Calculated properties

Formula & Space group & Case & Method & Remark & Result \\
\hline
non-crystalline InGaZnO$_4$ & - & O atom (bonded to 1 In, 1 Ga and 1 Zn; 2.47 Å from the defect) at an O vacancy with one H 2.7 Å away (charge -1; as H on metal; the missing O was bonded to 1 In and 2 Zn; the metals nearest to the vacant site are Zn at 1.2 Å, Zn at 1.8 Å, In at 2.3 Å, Ga at 2.9 Å and Ga at 2.9 Å) & r2SCAN & not checked against measurements; a learned potential made the glass; metals trap two of the electrons, and in HSE06 such forms are almost never as stable as charge +1; without the cell's charged background, about 0.2 eV higher per unit of positive charge; with the core hole its sign may differ & O 1s XPS binding energy shift (initial-state approximation) referenced to the mean of all O sites in the defect-free film 0.15 eV; O 1s binding energy shift in the initial-state approximation, relative to the same atom without the defect 0.19 eV \\
near-interface V_Ga, fully strained (pseudomorphic) In$_{0.5}$Ga$_{0.5}$As on InP(001) & - & 8.1 Å into the In0.5Ga0.5As from interface 1, at a site bonded to 4 As & HSE06 & one site in one model; the defect moves or rebonds away from this site & total spin magnetization in charge state 0 1 μ_B; shortest As-As distance across the vacancy in charge state 0 2.49 Å; largest atomic Hirshfeld spin population, on Ga, charge state 0 0.34 μ_B \\
ruthenium aluminide & Pm$\bar{3}$m & Cu_Ru-N_i pair, CsCl type structure, 108-site supercell & r2SCAN & not checked against measurements & binding energy (most stable structure identified, positive for attraction and negative for repulsion) -0.070 eV \\
a single Re adatom on monolayer WS2 & - & - & r2SCAN+rVV10 & this method missed its lab check on metal adatoms; the adatom is metastable, as it's lower once it enters or rearranges the surface & E$_{ad}$, free-atom reference (negative for exothermic adsorption) -1.143 eV \\